{"formula": "alpha-quartz silica", "sg": "P3₂21", "case": "phosphorus-sulfur pair (P_Si–S_O), most stable geometry for each charge state", "xc": "HSE", "remark": "not checked against measurements", "relaxation volume (charge -1, Fermi level at the valence band top) [Å³]": 34.5, "relaxation volume (charge -1, Fermi level at the conduction band bottom) [Å³]": 17.7, "slope of the formation energy with tensile biaxial strain in the (001) plane (charge -1, Fermi level at the valence band top) [meV/%]": -104, "slope of the formation energy with tensile strain under uniaxial stress along [100] (charge -1, Fermi level at the valence band top, minimum over orientations) [meV/%]": -74, "slope of the formation energy with tensile strain under uniaxial stress along [100] (charge -1, Fermi level at the valence band top, maximum over orientations) [meV/%]": -31}
{"formula": "a shorted capacitor of wurtzite Al0.75Y0.25N (0001) between C-ended TaC(111) electrodes", "case": "8 cation planes thick, ordered alloy with zigzag chains of the rarer cation, rock-salt TaC strained to fit the film, abrupt single-domain model", "xc": "r2SCAN+rVV10", "remark": "the same calculation in HSE06 missed its lab check; the electrode is strained by up to 6.2%", "electron barrier (interface that the polarization points away from) [eV]": 1.19, "electron barrier (interface that the polarization points toward) [eV]": 2.12, "hole barrier (interface that the polarization points away from) [eV]": 2.10, "hole barrier (interface that the polarization points toward) [eV]": 1.17}
{"formula": "O_i defect in amorphous In-Ga-Zn oxide, cation ratio In:Ga:Zn = 2:3:1", "case": "site mean", "xc": "DD-PBE0 + transition-state theory with r2SCAN prefactors", "remark": "a learned potential made the glass; not checked against measurements; it may sooner change its charge at most sites; a lower hop is often missed", "log10 of the lowest-barrier hop's rate per second (charge 0, the O-O bond passes to another pair of O, at 100 °C)": -7.4, "log10 of the lowest-barrier hop's rate per second (charge 0, the O-O bond passes to another pair of O, at 250 °C)": -1.6, "log10 of the lowest-barrier hop's rate per second (charge 0, the O-O bond passes to another pair of O, at 400 °C)": 1.7}
{"formula": "4H-SiC", "sg": "P63mc", "case": "F on C's site next to Ti on Si's site, 4H polytype, charge 0, spin 1/2, on the hexagonal site of Si and the quasi-cubic site of C, about Cs symmetry, nucleus: Ti with 3 C at 1.99 to 2.08 Å and 1 F at 2.02 Å, part of the defect and with the most spin", "xc": "DD-PBE0 on HSE06 geometries", "remark": "transition-metal guests' couplings missed their lab check; the orbital term is left out, and may be large", "axial ⁴⁷Ti hyperfine coupling b (A∥ = a + 2b) [MHz]": 9.57}
{"formula": "gas-phase ion-pair formation e⁻ + Ge(MeCp)2 → Ge(MeCp)⁺ + MeCp⁻ + e⁻", "xc": "B2GP-PLYP-D3(BJ)//ωB97X-D3(BJ)", "remark": "not checked against measurements", "thermochemical threshold energy at 0 K [eV]": 6.07}
{"formula": "cubic Y2O3", "sg": "Ia-3", "case": "N on O's site, net spin 1 μB at charge +2 and 0 μB at charge +1", "xc": "HSE", "remark": "one charge is never the lowest (negative U); the spin is unsure; such values missed their lab check", "relaxation energy (charge +2, from the geometry of charge +1) [eV]": 1.34, "Huang Rhys factor (charge +2, from the geometry of charge +1)": 27, "effective phonon energy (charge +2, along the +2/+1 configuration coordinate) [meV]": 45, "relaxation energy (charge +1, from the geometry of charge +2) [eV]": 1.29, "Huang Rhys factor (charge +1, from the geometry of charge +2)": 29, "effective phonon energy (charge +1, along the +2/+1 configuration coordinate) [meV]": 39}
{"formula": "α-alumina", "case": "ruthenium at an interstitial site, charge -1, spin 1/2, about C1 symmetry, nucleus: Al with 4 O at 1.78 to 2.00 Å and 1 Ru at 2.28 Å, 2.28 Å from the atom with the most spin", "xc": "r2SCAN on HSE06 geometries", "remark": "this charge is never the stable one", "quadrupole coupling eQVzz/h of ²⁷Al [MHz]": -10.6, "net spin on the atom (in its Voronoi cell) [electrons]": -0.010}
{"formula": "orthorhombic Cu-Al compound Cu₃Al", "sg": "Pmmn", "case": "isolated [001] wire in vacuum, 0.64 nm in diameter,, 12-atom periodic unit of composition Al₃Cu₉, a shorter than b", "xc": "RPBE on rescaled r2SCAN geometries", "remark": "not checked against measurements; partly reconstructed from the ideal cut", "excess energy over the bulk crystal (0 K) [eV/atom]": 0.733, "excess energy per nominal surface area (0 K) [J/m²]": 1.49}